DFT results

At the ωB97M-V/SMD//B3LYP-D4 level, the fourth intermediate in the aqueous cleavage of the Si-N bond of Si(SiH3)2(NH2)-NHSiH3 (a cluster model of silicon-rich nitride) by water (helped by H3PO4) (3 further explicit waters, etchant at 1 mol/L, associative path; at this point: adduct) shows a Si-N Wiberg bond order (bond to the leaving group) of 0.44, an intrinsic atomic orbital charge on the central Si of 1.06 e and an intrinsic atomic orbital charge on the leaving N of -0.93 e. At the ωB97M-V/SMD//B3LYP-D4 level, the third transition state for Si–N bond breaking in silicon nitride wet etching by aqueous H2F3⁻ (cluster model Si(NH2)F2-N(SiH3)2) (3 further explicit waters, etchant at 1 mol/L, associative path; at this point: Si-F forms and H transfer) shows a Si-N Wiberg bond order (bond to the leaving group) of 0.70, an intrinsic atomic orbital charge on the central Si of 1.94 e, an intrinsic atomic orbital charge on the leaving N of -1.35 e and a Si-F Wiberg bond order (forming bond) of 0.08. According to ωB97M-V/SMD//B3LYP-D4, the third intermediate in the aqueous cleavage of the Si-N bond of Si(NHSiH3)(NH2)2-NHSiH3 (a cluster model of silicon nitride) by HF2⁻ with NH4⁺ (3 further explicit waters, etchant at 1 mol/L, its parts already together, associative path; at this point: adduct) has a Si-N Wiberg bond order (bond to the leaving group) of 0.62, an intrinsic atomic orbital charge on the central Si of 1.79 e and an intrinsic atomic orbital charge on the leaving N of -1.16 e. According to ωB97M-V/SMD//B3LYP-D4, the third transition state for Si–N bond breaking in silicon nitride wet etching by aqueous OH⁻ (cluster model Si(NH2)3-NH2) (6 further explicit waters, etchant at 1 mol/L, associative path; at this point: Si-N breaks and H transfer) has a Si-N Wiberg bond order (bond to the leaving group) of 0.21, an intrinsic atomic orbital charge on the central Si of 1.75 e and an intrinsic atomic orbital charge on the leaving N of -0.81 e. At the ωB97M-V/SMD//B3LYP-D4 level, the second intermediate in the aqueous cleavage of the Si-N bond of SiF2-NH in the ring SiF2NH(SiH2NH) (a cluster model of silicon nitride) by water (3 further explicit waters, in pure water, associative path; at this point: adduct) shows a Si-N Wiberg bond order (bond to the leaving group) of 0.29, an intrinsic atomic orbital charge on the central Si of 1.93 e, an intrinsic atomic orbital charge on the leaving N of -0.98 e and a Si-O Wiberg bond order (new bond) of 0.74. According to ωB97M-V/SMD//B3LYP-D4, the intermediate in the aqueous cleavage of the Si-N bond of Si(SiH3)3-NHSiH3 (a cluster model of silicon-rich nitride) by water (3 further explicit waters, in pure water, associative path; at this point: adduct) has a Si-N Wiberg bond order (bond to the leaving group) of 0.69, an intrinsic atomic orbital charge on the central Si of 0.68 e, an intrinsic atomic orbital charge on the leaving N of -1.10 e and a Si-O Wiberg bond order (new bond) of 0.43. At the ωB97M-V/SMD//B3LYP-D4 level, the first intermediate (INT1) of the Si(CH3)2(NH2)-NHSiH3 + H2PO4⁻ reaction in water (Si–N bond cleavage, cluster model of SiCN) (3 further explicit waters, etchant at 1 mol/L, associative path; at this point: adduct) shows a Si-N Wiberg bond order (bond to the leaving group) of 0.76, an intrinsic atomic orbital charge on the central Si of 1.57 e, an intrinsic atomic orbital charge on the leaving N of -1.15 e and a Si-O Wiberg bond order (new bond) of 0.50. According to ωB97M-V/SMD//B3LYP-D4, the fourth transition state in the aqueous cleavage of the Si-N bond of SiF2-NH in the ring SiF2NH(SiH2NH)3 (a cluster model of silicon nitride) by OH⁻ (3 further explicit waters, etchant at 1 mol/L, associative path; at this point: Si-N breaks and H transfer) has a Si-N Wiberg bond order (bond to the leaving group) of 0.22, an intrinsic atomic orbital charge on the central Si of 1.92 e and an intrinsic atomic orbital charge on the leaving N of -0.98 e. At the ωB97M-V/SMD//B3LYP-D4 level, the first intermediate in the aqueous cleavage of the Si-N bond of SiF3-N(CH3)SiH3 (a cluster model of SiCN) by water (3 further explicit waters, in pure water, associative path; at this point: adduct) shows a Si-N Wiberg bond order (bond to the leaving group) of 0.77, an intrinsic atomic orbital charge on the central Si of 1.97 e, an intrinsic atomic orbital charge on the leaving N of -1.03 e and a Si-O Wiberg bond order (new bond) of 0.55. According to ωB97M-V/SMD//B3LYP-D4, the first intermediate in the aqueous cleavage of the Si-N bond of SiF2-NH in the ring SiF2NH(SiH2NH)3 (a cluster model of silicon nitride) by HF2⁻ (3 further explicit waters, etchant at 1 mol/L, associative path; at this point: adduct) has a Si-N Wiberg bond order (bond to the leaving group) of 0.75, an intrinsic atomic orbital charge on the central Si of 1.91 e and an intrinsic atomic orbital charge on the leaving N of -1.19 e. According to ωB97M-V/SMD//B3LYP-D4, the second transition state in the aqueous cleavage of the Si-N bond of SiF2-NH in the ring SiF2NH(SiH2NH) (a cluster model of silicon nitride) by OH⁻ (3 further explicit waters, etchant at 1 mol/L, associative path; at this point: Si-N breaks and 2 H transfers) has a Si-N Wiberg bond order (bond to the leaving group) of 0.46, an intrinsic atomic orbital charge on the central Si of 1.89 e and an intrinsic atomic orbital charge on the leaving N of -1.10 e. At the ωB97M-V/SMD//B3LYP-D4 level, the second transition state in the aqueous cleavage of the Si-N bond of Si(NH2)2(OH)-NHSiH3 (a cluster model of silicon nitride) by F⁻ (4 further explicit waters, etchant at 1 mol/L, associative path; at this point: H transfer) shows a Si-N Wiberg bond order (bond to the leaving group) of 0.47, an intrinsic atomic orbital charge on the central Si of 1.80 e and an intrinsic atomic orbital charge on the leaving N of -1.04 e.